First-principles data

## clean (100)-oriented TiN surface, reaction [C2H5O]* + MoCl5 → Cl* + [C2H5O]MoCl4 at a full inhibitor layer of ethanol (bound by EtOH → C2H5O* + ½ H2; 6.7 per nm²), less one molecule per cell,, 10 Pa gas pressure, 1.78 nm² cell
transition-state theory on optB88-vdW//r2SCAN+rVV10 results
remark: not checked against measurements; no saddle was found; the products lie above the transition state; with estimated vibrations
log10 of the reaction probability per impingement at T = 400 °C: 0.0